Calculated properties

Q: What does r2SCAN+D4 give for W2O3Cl4 (C2/m)?
A: The cell volume per atom is 20 Å3/atom.

Task: estimate the r2SCAN, for the best-conducting or the mean polarisation result for Y3GeC (Pm-3m).
Answer: ħω at interband Im ε = 1 (best-conducting or mean polarization) 0.52 eV

Task: estimate the r2SCAN+rVV10 result for K2PdH4 (I4/mmm).
Answer: volumetric mass density 2.49 g/cm^3, energy relative to competing phases -27 meV per atom and crystal binding energy relative to isolated atoms 2.58 eV/atom

Task: estimate the r2SCAN result for lithium barium phosphate (P31c).
Answer: static dielectric constant 8

Task: estimate the r2SCAN result for Zr2ZnAl3 (R-3m).
Answer: magnetic moment 0.0 Bohr magnetons per atom

Q: What does r2SCAN, from the Fermi surface give for Pd5InS (P4/mmm)?
A: The mean plasma frequency is 3.26 eV.

As measured, Cs2GeF6 (Fm-3m) has a density of 4.1 g/cm³ (298 K).
Q: What does r2SCAN give for cesium hexafluorogermanate (Fm-3m)?
A: The volumetric mass density is 4.14 g/cm^3, the energy relative to competing phases is -65 meV per atom and the crystal binding energy relative to isolated atoms is 4.19 eV/atom.

Q: What does r2SCAN+rVV10 give for Ti2VAu (P42/mmc)?
A: The average 700–1350 nm optical absorption per particle volume for a small spherical nanoparticle in water is 3.5 μm² per μm³ and the average 400–700 nm optical absorption per particle volume for a small spherical nanoparticle in water is 15.8 μm² per μm³.

Q: What does DD-RSH-CAM with spin-orbit coupling give for K2AuScI6 (P4/mmm)?
A: The calculated bandgap difference (lowest direct − fundamental, DD-RSH-CAM) is 0.89 eV.

Q: What does HSE06 give for Li2InSb (Fm-3m)?
A: The volumetric mass density is 4.92 g/cm^3.

Task: estimate the r2SCAN result for CaMgAg (P-62m).
Answer: cell volume per atom 25 Å3/atom

Q: What does r2SCAN+rVV10 give for CsNiF5 (Immm) (remark: the magnetic order is undecided)?
A: The largest atomic magnetic moment is 0.49 Bohr magnetons, the magnetisation μ_0M is 0.06 T and the energy gain of the FM state over the most stable alternative spin configuration is 1 meV per magnetic atom.

Q: What does r2SCAN+rVV10 give for Be2B3P7O24 (C222)?
A: The volumetric mass density is 2.18 g/cm^3, the energy relative to competing phases is 39 meV per atom and the crystal binding energy relative to isolated atoms is 5.82 eV/atom.

Q: What does r2SCAN give for SrPbTi2O6 (Imm2)?
A: The volumetric mass density is 6.59 g/cm^3 and the crystal binding energy relative to isolated atoms is 6.09 eV/atom.

Q: What does r2SCAN+rVV10 give for Sr2SnSe3 (Imm2)?
A: The cell volume per atom is 30 Å3/atom.

Task: estimate the HSE06 result for hafnium carbodiimide (C2/c).
Answer: calculated band gap E_g 3.4 eV